Calculations on amorphous In68Sn24Zr8 oxide with r²SCAN (remark: a learned potential made the glass) yield a dielectric constant κ (static) of 16.1.
With r²SCAN, we obtain for amorphous SiO2–La2O3–B2O3–GeO2 (62.5 mol% SiO2, 13.1 mol% La2O3, 11.9 mol% B2O3, 12.5 mol% GeO2) (remark: a learned potential made the glass) a dielectric constant κ (static) of 7.74.
Calculations on amorphous HfO2–PbO–GeO2–ZrO2 (53 mol% HfO2, 19 mol% PbO, 17 mol% GeO2, 11 mol% ZrO2) with r²SCAN (remark: a learned potential made the glass) yield a dielectric constant κ (static) of 17.6.
Calculations on amorphous Ge20As26Se54 (at.%) with r²SCAN (remark: a learned potential made the glass) yield a dielectric constant κ (static) of 10.0.
Calculations on amorphous Si88N12 (density 2.424 g/cm³) with r²SCAN (remark: a learned potential made the glass) yield a dielectric constant κ (static) of 14.5.
With r²SCAN, we obtain for amorphous H36N11Si53 (density 2.211 g/cm³) (remark: a learned potential made the glass) a dielectric constant κ (static) of 11.5.
With r²SCAN, we obtain for amorphous Y59Si41 oxide (remark: a learned potential made the glass) a dielectric constant κ (static) of 12.7.
With r²SCAN, we obtain for amorphous Hf63Zr37 oxide (remark: a learned potential made the glass) a dielectric constant κ (static) of 20.4.